Task: estimate the r²SCAN+rVV10 result for InSbBr6 (space group C2, no. 5).
Answer: shortest In–Br distance 2.69 Å and shortest Sb–Br distance 2.81 Å

Q: What does r²SCAN+rVV10 give for BaPt(CN)4·4H2O (space group C2/c)?
A: The single-crystal elastic constant C44 is 7.2 GPa, the single-crystal elastic constant C55 is 10.1 GPa, the single-crystal elastic constant C66 is 10.0 GPa, the single-crystal elastic constant C15 is 9.2 GPa, the single-crystal elastic constant C25 is 1.0 GPa and the single-crystal elastic constant C35 is 1.2 GPa.

Task: estimate the r2SCAN result for Ba4TiN4 (space group P-1, no. 2).
Answer: hydrostatic bulk modulus 52.4 GPa

Q: What does r2SCAN give for CaY4Se5 (space group I4/m, no. 87)?
A: The imaginary dielectric function ε2 (interband only) at 3 eV is 0.99 and the imaginary dielectric function ε2 (interband only) at 5 eV is 6.7.

Task: estimate the HSE06 result for SrCuTeO5 (space group C2/c).
Answer: calculated min. direct gap 3.25 eV and calculated energy gap including spin-orbit interaction 3.16 eV

Task: estimate the r2SCAN result for Ba4AgInO (space group Cmcm, no. 63).
Answer: shortest Ba–O distance 2.62 Å, shortest Ba–Ag distance 3.42 Å and shortest Ba–In distance 3.65 Å

Task: estimate the r2SCAN result for Nb5MoSn2 (space group P-4m2, no. 115).
Answer: Nb–Nb nearest-neighbor distance 2.61 Å, shortest Nb–Mo distance 2.64 Å and shortest Nb–Sn distance 2.94 Å

Task: estimate the r2SCAN result for LaAuGe3 (space group Cmcm, no. 63).
Answer: enthalpy of formation -0.5 eV atom⁻¹

Task: estimate the r²SCAN shifted to the HSE06 gap + spin-orbit coupling result for Fr2PoBr6 (space group Fm-3m, no. 225).
Answer: direct absorption coefficient at 589 nm 0.00 per μm and ideal solar cell efficiency for a 0.5 μm thick absorber with direct absorption only 10.3 %

Task: estimate the r2SCAN result for BaAgAl2 (space group R-3m, no. 166).
Answer: intraband plasma frequency 4.15 eV, vF,rms 6.42 ×10⁵ m/s, product of resistivity and mean free path 20.4 ×10⁻¹⁶ Ω m², smallest intraband plasma frequency 2.82 eV, highest plasma frequency ωp in any direction 4.67 eV and electrical resistivity times electron mean free path (ρ·λ) for transport along the best axis 17.0 ×10⁻¹⁶ Ω m²

Task: estimate the r²SCAN+rVV10 result for Sb-121 Mossbauer data on Y6Sb3PSe2 (space group C2/m, no. 12).
Answer: average Mössbauer isomer shift (IS) referenced to InSb 1.61 mm/s

Task: estimate the r2SCAN result for SrMgAu5 (space group I-4m2).
Answer: imaginary dielectric function ε2 (interband only) at 0.5 eV 68, imaginary dielectric function ε2 (interband only) at 0.75 eV 35, imaginary dielectric function ε2 (interband only) at 1 eV 32, imaginary dielectric function ε2 (interband only) at 1.25 eV 34, imaginary dielectric function ε2 (interband only) at 1.5 eV 28 and imaginary dielectric function ε2 (interband only) at 2 eV 18

Q: What does r2SCAN give for YCoGa (space group Pnma, no. 62)?
A: The electric field gradient Vzz at Ga is 4.66 ×10²¹ V/m², the gallium electric field gradient (EFG) asymmetry parameter is 0.14, the Ga quadrupolar coupling constant CQ (absolute value) is 19.3 MHz and the highest pure quadrupole resonance frequency of gallium is 9.66 MHz.

Task: estimate the r²SCAN+rVV10 shifted to the HSE06 gap result for Na2BaS2 (space group P-3m1, no. 164).
Answer: refractive index for 589 nm light polarised normal to the c axis 2.05 and refractive index for 589 nm light polarised parallel to the c-axis 2.04

Task: estimate the r2SCAN result for ZnIn2GaSn2 (space group Ibam, no. 72).
Answer: calculated energy gap including spin-orbit interaction 0.00 eV

Q: What does r2SCAN give for BaAlSn3 (space group Cmcm, no. 63)?
A: The Al quadrupolar coupling constant CQ (absolute value) is 2.16 MHz and the highest pure quadrupole resonance frequency of aluminum is 0.630 MHz.

Task: estimate the r2SCAN result for magnesium hexafluorotitanate (space group R-3, no. 148).
Answer: enthalpy of formation -3.8 eV atom⁻¹

Q: What does r2SCAN give for La2RhSi (space group P2_1/m, no. 11)?
A: The average QTAIM atomic volume of La is 24.6 Å³, the average QTAIM atomic volume of Rh is 26.2 Å³ and the average QTAIM atomic volume of Si is 25.3 Å³.

Q: What does r2SCAN give for Mg6Ag3Zn (space group P2_1/m, no. 11)?
A: The Fermi-level DOS projected onto Ag 4d orbitals (per eV per Ag atom) is 0.022 and the Fermi-level DOS projected onto Zn 3d orbitals (per eV per Zn atom) is 0.003.

Q: What does r2SCAN give for NiSn2 (space group Fm-3m, no. 225)?
A: The Ni 3d electron count per atom (filled states) is 8.9, the occupied Ni 3d band centre relative to EF is -2.24 eV, the Sn 5s electron count per atom (filled states) is 1.5, the occupied Sn 5s band centre relative to EF is -7.77 eV, the Sn 5p electron count per atom (filled states) is 2.6 and the occupied Sn 5p band centre relative to EF is -3.97 eV.

Task: estimate the r2SCAN result for NaRaY(BO3)2 (space group R-3, no. 148).
Answer: effective mass of electrons 0.48 m_e

Q: What does r2SCAN give for RbKPbO3 (space group C2/c, no. 15)?
A: The hydrostatic pressure coefficient of the energy gap is 39.7 meV/GPa, the calculated dE_g/d ln V is -1.41 eV, the calculated hydrostatic deformation potential of the lowest direct gap (dE/d ln V) is -1.43 eV and the hydrostatic bulk modulus is 35.5 GPa.

Q: What does r2SCAN give for HfNb5 (space group Cmmm, no. 65)?
A: The Fermi-level DOS projected onto Hf 5d orbitals (per eV per Hf atom) is 1.15 and the Fermi-level DOS projected onto Nb 4d orbitals (per eV per Nb atom) is 1.15.

Q: What does r2SCAN give for Mg2RhZn6 (space group P4_2/mnm, no. 136)?
A: The ε′(633 nm) is -15 and the ε2 at 633 nm is 22.